We ran DFT-PBEsol on YSr₄Te₅ in I4/m and found that its density of states N(E) averaged over approximately EF ± 0.4 eV is 0.311 states/eV per atom.
When a neutral Mo antisite on the W site (MoW) in MoW₂TaSe₈ in P6̄m2 (36-site supercell) is calculated with DFT-HSE06, the density of states N(E) averaged over approximately EF ± 0.4 eV is 0.174 states/eV per atom.
We ran WC on Ag substituting for Au in AuCu2 in I4/mmm (6.25% Ag) and found that its density of states N(E) averaged over approximately EF ± 0.4 eV is 0.292 states/eV per atom.
We ran HSE06+D3(BJ) on a substitutional As impurity at the Se site (AsSe) (site 2 of 2) in NbSe₂ in Cm (on 1 of 24 sublattice sites) (remark: doubtful: the cells may differ in a second way, such as a distortion that only some of them made, so their differences needn't come from the stated change) and found that its density of states N(E) averaged over approximately EF ± 0.4 eV is 0.409 states/eV per atom.
We ran DFT-HSE06 on PtRu₂Co₄Nb₅ in Imm2 and found that its density of states N(E) averaged over approximately EF ± 0.4 eV is 0.604 states/eV per atom.
When GaAl₃In₄N₂As₆ in Cm is calculated with DFT-HSE06, the density of states N(E) averaged over approximately EF ± 0.4 eV is 0.031 states/eV per atom.
When CuNb₁₁O₁₂ in I4/mmm is calculated with WC, the density of states N(E) averaged over approximately EF ± 0.4 eV is 0.426 states/eV per atom.
We ran MS-PBEl on Zn substituting for In in InCoF6 in R-3 (1 in 4) (remark: doubtful: the cells may differ in a second way, such as a distortion that only some of them made, so their differences needn't come from the stated change) and found that its density of states N(E) averaged over approximately EF ± 0.4 eV is 0.331 states/eV per atom.
We ran HISS on a substitutional Ga impurity at the Si site (Ga_Si) in VTaSi in Pnma (on 1 of 8 sublattice sites) and found that its density of states N(E) averaged over approximately EF ± 0.4 eV is 0.258 states/eV per atom.
When a neutral Ga antisite on the Sc site (GaSc) in Ga₂Cu₂ScCa in P3̄m1 (36-site supercell) is calculated with DFT-HSE06, the density of states N(E) averaged over approximately EF ± 0.4 eV is 0.320 states/eV per atom.
When a substitutional Ru impurity at the Fe site (RuFe) (site 1 of 3) in Ni₁₁PdPtFe₃ in Pmm2 (on 1 of 6 sublattice sites) is calculated with DFT-PBEsol, the density of states N(E) averaged over approximately EF ± 0.4 eV is 1.137 states/eV per atom, the spin polarization near the Fermi level is -44.48 %, the cell spin magnetic moment is 30.49 μB and the maximum site-projected spin moment is 2.979 μB.
When AuBaP in P3̄m1 is calculated with DFT-PBEsol, the density of states N(E) averaged over approximately EF ± 0.4 eV is 0.189 states/eV per atom.
We ran MS-B86bl on Rh₂CaSi₂ in I4/mmm and found that its density of states N(E) averaged over approximately EF ± 0.4 eV is 0.326 states/eV per atom.
We ran DFT (LDA) on a substitutional Ti impurity at the Fe site (TiFe) in Sn₂Fe in I4/mcm (Ti doping level: 12.5%) (remark: not the ground state) and found that its density of states N(E) averaged over approximately EF ± 0.4 eV is 0.723 states/eV per atom, its spin polarization near the Fermi level is -34.36 %, its cell spin magnetic moment is 8.72 μB and its maximum site-projected spin moment is 1.658 μB.
When a substitutional Sn impurity at the Mg site (SnMg) (8-fold site) in ordered Mg₀.₆₂₅Zn₀.₃₇₅ in P6₃/mcm (on 1 of 20 sublattice sites) is calculated with r2SCAN+SOC, the density of states N(E) averaged over approximately EF ± 0.4 eV is 0.333 states/eV per atom.
We ran DFT-r2SCAN on In substituting for Sb in La5Ir2Sb in Fmmm (1 in 4) and found that its density of states N(E) averaged over approximately EF ± 0.4 eV is 0.893 states/eV per atom.
When a neutral La vacancy (12-fold site) in La5Ag2Sb in I4/mcm (32-atom cell) is calculated with DFT-PBEsol, the density of states N(E) averaged over approximately EF ± 0.4 eV is 1.237 states/eV per atom.
When PtCo₆Ir in P6̄m2 is calculated with DFT-HSE06 (remark: doubtful: the run may have ended in a false, metastable or unconverged electronic or spin state), the density of states N(E) averaged over approximately EF ± 0.4 eV is 0.331 states/eV per atom, the spin polarization near the Fermi level is -47.95 % and the maximum site-projected spin moment is 2.237 μB.
We ran SCAN+rVV10 on a neutral Sn antisite on the Ti site (SnTi) (11-fold site) in Sn₂GaTi₆ in P31m (27-site supercell) and found that its density of states N(E) averaged over approximately EF ± 0.4 eV is 0.849 states/eV per atom.
We ran r2SCAN+SOC on a substitutional Bi impurity at the As site (BiAs) in GaRh₂BaAs in I4mm (on 1 of 5 sublattice sites) and found that its density of states N(E) averaged over approximately EF ± 0.4 eV is 0.346 states/eV per atom.
When Mo₃TiS₆Se₂ in Pmm2 is calculated with DFT-r2SCAN, the density of states N(E) averaged over approximately EF ± 0.4 eV is 0.332 states/eV per atom.
We ran mBEEF on a neutral Sn antisite on the Si site (SnSi) in ordered Si₀.₅Sn₀.₅ in Fmmm (48-site supercell) and found that its density of states N(E) averaged over approximately EF ± 0.4 eV is 0.081 states/eV per atom.
When the neutral Au self-interstitial (Auᵢ) in BiAuSr₂ in P4/mmm (32-site supercell) is calculated with DFT-r2SCAN, the density of states N(E) averaged over approximately EF ± 0.4 eV is 0.281 states/eV per atom.
We ran DFT-PBEsol on CaGa2Sn in Pnma and found that its density of states N(E) averaged over approximately EF ± 0.4 eV is 0.277 states/eV per atom.
We ran DFT-HSE06 on SnInTi₄C₂ in P6̄m2 and found that its density of states N(E) averaged over approximately EF ± 0.4 eV is 0.314 states/eV per atom.
When a substitutional Cd impurity at the Al site (CdAl) (site 3 of 3) in Al₅Ni₄Ru in P4/mmm (on 1 of 20 sublattice sites) is calculated with DFT-r2SCAN, the density of states N(E) averaged over approximately EF ± 0.4 eV is 0.446 states/eV per atom.
When AlRh₂Ta in I4/mmm is calculated with SCAN, the density of states N(E) averaged over approximately EF ± 0.4 eV is 0.379 states/eV per atom.
When a neutral missing Zr atom (VZr) (8-fold site) in Pb₃Zr₅Te in P6₃/mcm (36-site supercell) is calculated with DFT-PBEsol, the density of states N(E) averaged over approximately EF ± 0.4 eV is 0.603 states/eV per atom.
When Bi substituting for Cu in La2CuO4 in Cmce (1 in 4) is calculated with DFT-r2SCAN, the density of states N(E) averaged over approximately EF ± 0.4 eV is 0.145 states/eV per atom.
When Ga at a substitutional site (GaAg) (site 2 of 2) in 4H-Ag in P6₃/mmc (Ga doping level: 2.78%) is calculated with HISS, the density of states N(E) averaged over approximately EF ± 0.4 eV is 0.253 states/eV per atom.
We ran DFT-r2SCAN on Hf3Rh2NiGa2Al in Cm and found that its density of states N(E) averaged over approximately EF ± 0.4 eV is 0.451 states/eV per atom.
When a neutral missing Ga atom (VGa) in Ga₂Mg in Fd3̄m (48-site supercell) is calculated with DFT-r2SCAN, the density of states N(E) averaged over approximately EF ± 0.4 eV is 0.393 states/eV per atom.